Calculated properties

Compound & Space group & System & Theory & Result & experiment \\
\hline
orthorhombic SnCu$_3$Ag$_3$P & Pmm2 & - & PBE & formation energy from the elements 0.1 eV atom⁻¹ & - \\
rhombohedral Sn$_2$Au$_7$Rb$_4$ & R$\bar{3}$m & under uniaxial strain of +1.5% in the [0001] direction & LDA & average DOS within approximately ±0.4 eV of the Fermi level 0.255 states/eV per atom & - \\
hexagonal AgCo & P$\bar{6}$m2 & - & optB86b-vdW & formation energy from the elements 0.5 eV atom⁻¹ & - \\
wurtzite magnesium telluride & - & -0.5% biaxial strain parallel to (0001) & HSE06 & calculated VBM–CBM gap 3.1 eV & unstrained MgTe (β, wurtzite, P63mc): band gap 3.49 eV (direct) \\